Calculations on Ga6PAs5 [P3m1] with GFN1-xTB (tight binding) yield a wavenumber of the lowest-lying optical phonon at the Brillouin zone centre (negative if imaginary) of 33.22 1/cm. With MACE-MPA-0 (machine-learned potential), we obtain for NiCoAl intermetallic [F-43m] a wavenumber of the lowest-lying optical phonon at the Brillouin zone centre (negative if imaginary) of 190.8 1/cm. Calculations on the lanthanum oxide La2O3 [P-3m1] (-1.2% biaxial strain parallel to (10-10)) with PET-MAD-S 1.6 (machine-learned potential) yield a wavenumber of the lowest-lying optical phonon at the Brillouin zone centre (negative if imaginary) of 91.56 1/cm. With PET-MAD-S 1.6 (machine-learned potential), we obtain for Y3CF5 [P-62m] a wavenumber of the lowest-lying optical phonon at the Brillouin zone centre (negative if imaginary) of 33.11 1/cm.